DFT results

We ran transition-state theory on rev-vdW-DF2//r2SCAN+rVV10 (no better than guessing on published processes) on the initial uptake of tricarbonyl(trimethylenemethane)ruthenium after the inhibitor 3-hexyne (100 Pa; a full layer wherever it stays) on Ru(0001) (clean) vs. a-Al2O3 (7.2 OH nm⁻²) (at 10 Pa precursor) (remark: this method missed its lab check on sticking probabilities; first steps on ideal surfaces, not a film's selectivity; one patch of a glass that a learned potential made; the limits are for a further step that takes 1 s or no time; the slab has a lower form; this approach missed its lab check on selectivity; uptake on Ru(0001) is rough) and found that its minimum log10 ratio of the uptake rate on Ru(0001) to that on Al2O3 at 150 °C is -15.3, its minimum log10 ratio of the uptake rate on Ru(0001) to that on Al2O3 at 250 °C is -12.3, its minimum log10 ratio of the uptake rate on Ru(0001) to that on Al2O3 at 350 °C is -10.2, its upper limit of log10 of the uptake rate on Ru(0001) over that on Al2O3 at 150 °C is -11.5, its upper limit of log10 of the uptake rate on Ru(0001) over that on Al2O3 at 250 °C is -9.2 and its upper limit of log10 of the uptake rate on Ru(0001) over that on Al2O3 at 350 °C is -6.7.